Li3TaO4 (C2/m)
functional: DFT-r2SCAN
optical dielectric constant calculated with r2SCAN: 3.79

PbBi2Ta2O9 (I4/mmm)
functional: DFT-r2SCAN
optical dielectric constant calculated with r2SCAN: 6.02

Sc(CN2)F (Pmmm)
functional: DFT-r2SCAN
optical dielectric constant calculated with r2SCAN: 3.60

Pb₂BrCl₃ (#11)
functional: DFT-r2SCAN
optical dielectric constant calculated with r2SCAN: 5.06